Simulation summary

At the DFT (PBEsol) level, Ag2ZnPbS4 (space group I-4) (-1% biaxial strain in the (001) plane) shows a volume of 22.9 Å³ per atom.